Calculated properties

With r²SCAN+rVV10//rev-vdW-DF2, we obtain for an adlayer of C6H6 on Ru(10-15) (1.69 nm² cell) (remark: not checked against measurements) a mean adsorption energy per adsorbate (negative if bound) (0.6 per nm²) of -2.88 eV, a mean adsorption energy per adsorbate (negative if bound) (1.2 per nm²) of -2.84 eV, a mean adsorption energy per adsorbate (negative if bound) (1.8 per nm²) of -2.76 eV and a mean adsorption energy per adsorbate (negative if bound) (2.4 per nm²) of -2.71 eV. Calculations on AlF-covered Al/Ir-terminated IrAl(110) (slab area 1.02 × 10⁻¹⁴ cm² per cell) with optB88-vdW//rev-vdW-DF2 (remark: not checked against measurements; the surface itself rearranges) yield a mean adsorption energy per adsorbate (negative if bound) (13.7 per nm²) of -2.14 eV.